Q: What does r2SCAN on HSE06 geometries give for the niobium–strontium complex (NbZr–SrZr) in monoclinic zirconium dioxide (charge -2, spin 1/2, about C1 symmetry, nucleus: Nb with 7 O at 1.94 to 2.29 Å, part of the defect and with the most spin)?
A: The net spin on the atom (in its Voronoi cell) is 0.710 electrons.

Q: What does PBEsol on HSE06 geometries give for the oxygen–silicon complex (OAs–SiGa) in gallium arsenide (GaAs) (charge +1, spin 1/2, about C1 symmetry, nucleus: Ga with 4 As at 2.45 to 2.47 Å, 4.09 Å from the atom with the most spin) (remark: this charge is never the stable one)?
A: The net spin on the atom (in its Voronoi cell) is 0.020 electrons.

Task: estimate the HSE06 result for the silicon–copper complex (Si_{Hf}–Cuᵢ) in monoclinic hafnia in P2₁/c (charge 0, spin 1/2, about C1 symmetry, nucleus: Hf with 7 O at 2.04 to 2.24 Å, 5.13 Å from the atom with the most spin).
Answer: net spin on the atom (in its Voronoi cell) 0.005 electrons and net d spin on the atom (in its PAW sphere) 0.006 electrons

Q: What does PBEsol on HSE06 geometries give for the zinc–fluorine complex (Zn_{Ga}–Fᵢ) in gallium nitride (GaN) (charge -1, spin 1/2, about Cs symmetry, nucleus: F with 1 Zn at 1.96 Å, 1 N at 2.19 Å and 2 Ga at 2.20 Å, part of the defect, 2.19 Å from the atom with the most spin)?
A: The net spin on the atom (in its Voronoi cell) is 0.086 electrons.

Task: estimate the PBEsol on HSE06 geometries result for iron incorporated on the silicon sublattice (FeSi) in zincblende silicon carbide (3C polytype, charge 0, spin 2, about C3v symmetry, nucleus: Si with 4 C at 1.88 to 1.90 Å, 3.09 Å from the atom with the most spin, mean of 3 alike) (remark: may be spin-contaminated).
Answer: net spin on the atom (in its Voronoi cell) 0.022 electrons

Task: estimate the DD-PBE0 on HSE06 geometries result for the iron–zinc complex (FeGa–ZnGa) in monoclinic gallium(III) oxide (charge 0, spin 2, on the Ga site with 4 O at a mean 1.84 Å and the Ga site with 6 O at a mean 2.00 Å, about C1 symmetry, nucleus: Fe with 6 O at 1.75 to 2.13 Å, part of the defect and with the most spin).
Answer: net spin on the atom (in its Voronoi cell) 3.627 electrons

Q: What does PBEsol on HSE06 geometries give for the calcium–lanthanum complex (CaAl–LaAl) in alpha-aluminum oxide in R3̄c (charge 0, spin 1/2, about C1 symmetry, nucleus: La with 10 O at 2.14 to 2.99 Å, part of the defect, 4.09 Å from the atom with the most spin)?
A: The net spin on the atom (in its Voronoi cell) is 0.043 electrons.

Task: estimate the DD-PBE0 on HSE06 geometries result for the silicon–vacancy complex (SiAl–VN) in aluminum nitride (AlN) (charge -3, spin 1/2, about Cs symmetry, nucleus: Si with 3 Al at 2.32 to 2.35 Å and 2 N at 2.65 to 2.66 Å, part of the defect and with the most spin).
Answer: net spin on the atom (in its Voronoi cell) 0.397 electrons

Task: estimate the PBEsol on HSE06 geometries result for the cadmium–magnesium complex (CdGa–MgGa) in gallium phosphide (GaP) (charge -1, spin 1/2, about Cs symmetry, nucleus: Cd with 4 P at 2.48 to 2.52 Å, part of the defect, 2.52 Å from the atom with the most spin).
Answer: net spin on the atom (in its Voronoi cell) 0.036 electrons

Task: estimate the PBEsol on HSE06 geometries result for the magnesium–strontium complex (MgHf–SrHf) in HZO (HfZrO₄) in Pc (polar orthorhombic phase, Hf and Zr in alternate (001) planes, charge -1, spin 1/2, about C1 symmetry, nucleus: Hf with 7 O at 2.05 to 2.27 Å, 4.56 Å from the atom with the most spin) (remark: this charge is never the stable one).
Answer: net spin on the atom (in its Voronoi cell) 0.001 electrons

Task: estimate the PBEsol on HSE06 geometries result for Cd on Ge's site in diamond-cubic Ge in Fd-3m (at the measured lattice, charge -1, spin 1/2, about Cs symmetry, nucleus: Ge with 4 Ge at 2.45 Å, 3.93 Å from the atom with the most spin, mean of 2 alike) (remark: probably depends on the cell's size; sensitive to the k-mesh).
Answer: net spin on the atom (in its Voronoi cell) 0.026 electrons

Q: What does HSE06 give for N on O's site next to N on O's site in cubic Y2O3 in Ia-3 (charge -1, spin 1/2, about C2 symmetry, nucleus: Y with 5 O at 2.25 to 2.35 Å and 1 N at 2.35 Å, 2.35 Å from the atom with the most spin, mean of 2 alike) (remark: this charge is never the stable one)?
A: The net spin on the atom (in its Voronoi cell) is 0.027 electrons, the net s spin on the atom (in its PAW sphere) is 0.005 electrons, the net p spin on the atom (in its PAW sphere) is 0.026 electrons, the net d spin on the atom (in its PAW sphere) is 0.025 electrons and the net f spin on the atom (in its PAW sphere) is 0.006 electrons.

Task: estimate the HSE06 result for tin incorporated on the hafnium sublattice (SnHf) in hafnium silicate (HfSiO₄) in I4₁/amd (charge -1, spin 1/2, about D2d symmetry, nucleus: Sn with 8 O at 2.20 to 2.40 Å, part of the defect and with the most spin) (remark: this charge is never the stable one).
Answer: net spin on the atom (in its Voronoi cell) 0.451 electrons, net s spin on the atom (in its PAW sphere) 0.679 electrons, net p spin on the atom (in its PAW sphere) 0.007 electrons and net d spin on the atom (in its PAW sphere) -0.001 electrons

Task: estimate the HSE06 result for In on Sn's site next to In on Sn's site in rutile SnO2 in P42/mnm (charge 0, spin 1, about Cs symmetry, nucleus: Sn with 6 O at 2.01 to 2.18 Å, 3.96 Å from the atom with the most spin).
Answer: net spin on the atom (in its Voronoi cell) -0.006 electrons, net s spin on the atom (in its PAW sphere) -0.003 electrons, net p spin on the atom (in its PAW sphere) -0.006 electrons, net d spin on the atom (in its PAW sphere) -0.003 electrons and net f spin on the atom (in its PAW sphere) 0.001 electrons

Task: estimate the DD-PBE0 on HSE06 geometries result for the gold–selenium complex (AuSi–SeSi) in silicon (Si) (charge +1, spin 1, about C3v symmetry, nucleus: Au with 3 Si at 2.40 Å and 1 Se at 2.74 Å, part of the defect and with the most spin) (remark: the ground state is unsure).
Answer: net spin on the atom (in its Voronoi cell) 0.350 electrons

Q: What does DD-PBE0 on HSE06 geometries give for Al on La's site next to interstitial H in hexagonal La2O3 in P-3m1 (charge 0, spin 1/2, about C1 symmetry, nucleus: La with 7 O at 2.41 to 2.99 Å, 3.8 Å from the atom with the most spin) (remark: this charge is never the stable one; the cell is far too small for this state)?
A: The net spin on the atom (in its Voronoi cell) is 0.121 electrons.